Calculated properties

Task: estimate the DFT-r2SCAN result for a silicon atom occupying a zirconium lattice site adjacent to a calcium atom occupying a zirconium lattice site in monoclinic zirconium(IV) oxide (lowest formation energy configuration for each q) (remark: not checked against measurements).
Answer: lowest eigenvalue of the elastic dipole tensor in charge state -2, with the Fermi level at the VBM (positive for lattice expansion) -6.4 eV, P_2 (principal elastic dipole components ordered P_1 ≤ P_2 ≤ P_3, positive = expansive), q = -2, E_F = E_VBM 11.0 eV and largest elastic dipole eigenvalue at charge -2, Fermi energy at the valence-band maximum (positive if the lattice expands) 19.4 eV